Calculated properties

We ran HSE06 on r2SCAN geometries on a Ga atom (bonded to 4 O; 3.18 Å from the defect) at interstitial H (charge -1; as H on metal; nearest metals Ga at 1.9 Å, In at 1.9 Å, Ga at 3.2 Å, Ga at 3.2 Å and Ga at 3.4 Å) in amorphous InGaZnO4 (remark: such values missed their lab check; a learned potential made the glass; usually not the lowest form at this charge; includes a lasting rearrangement of the glass) and found that its quadrupole coupling C_Q of ⁷¹Ga is 15.7 MHz.